DFT results

crystal & space group & case & theory & remark & surface energy [J/m²] \\
\hline
Bi8O48RhSc6Sr16Tl(100) slab & P-1, #2 & - & r2SCAN & - & 1.22 \\
CdF16Mg3V4(010) slab & Cmm2, #35 & - & r2SCAN+U & - & 0.74 \\
Os2GeSi & P21 & (20-1) surface & r2SCAN & - & 2.19 \\
FeIr2Zn2(001) slab & I4/mmm, #139 & - & r2SCAN & - & 1.02 \\
Cr2MnN3(11-22) slab & P6322, #182 & - & r2SCAN & - & 2.01 \\
Ti4CuAu3 & Pmm2 & (021) surface & r2SCAN & - & 1.63 \\
GeHgO5Si(001) slab & C2/c, #15 & - & r2SCAN & - & 0.84 \\
Cu4Mg4NiO9(60-1) slab & C2/m, #12 & - & r2SCAN & - & 0.82 \\
O6Si2Sn(11-2) slab & C2/c, #15 & - & r2SCAN & may be polar & 1.49 \\
Y5Ni10Al2 & Cm & (001) surface, no spin & r2SCAN & - & 1.66 \\
Cr2O11Te4(101) slab & P21, #4 & - & r2SCAN & - & 0.72 \\
chalcopyrite AgAlSe2(102) slab & - & - & r2SCAN & - & 0.46 \\